- Cd₂Si₃Se₄S₄ (P-4, no. 81): r2SCAN shear modulus G 18 GPa, E-modulus 45 GPa
- (01-11)-oriented barium digermanide surface (P-3m1, no. 164): r2SCAN surface energy per unit area 0.53 J m-2
- Pd₂TiO₆ (C2/m, no. 12): r2SCAN computed electronic band gap 1.15 eV
- Hf₃Nb₃Sb₂ (R32, no. 155): r²SCAN+rVV10 bulk modulus B 149 GPa